Calculated properties

compound & case & theory & ionisation energy [eV] \\
\hline
antimony selenide (Sb$_2$Se$_3$) & nanosheet & revPBE+D3(BJ) & 5.03 \\
CdNi2Cl6 & sheet, on the lattice of MnNi2Cl6 & HSE06 & 8.12 \\